Simulation summary

Compound & Space group & Case & Method & Result \\
\hline
zircon-type lutetium(III) phosphate & I41/amd & -3% strain applied along the [001] axis & r2SCAN & energy relative to the unstrained cell 11.53 meV/atom; uniaxial stress, positive in tension -11.00 GPa \\
3R-CuLaO2 & - & +1% strain applied along the [11-20] axis & WC & energy relative to the unstrained cell 0.643 meV/atom; uniaxial stress, positive in tension 1.247 GPa \\
intermetallic Mo3WIr2Cu2 & C222 & - & HSE06 & volume 14 Å³ per atom \\
In3GaN3Sb & Pmm2 & - & r2SCAN & volume 18 Å³ per atom \\